Calculated properties

[DFT (PBEsol)] Pb3STeSe in C2/m, no. 12 (remark: doubtful): electron effective mass = 0.11 m_0
[r2SCAN meta-GGA] Zr3GeP in Cm, no. 8, Cm site ordering, fraction of unlike pairs = 50%: D(E) averaged from about 0.4 eV below to about 0.4 eV above E_F = 0.576 states/eV per atom, E − E(Cmcm ordering) = 109.3 meV atom⁻¹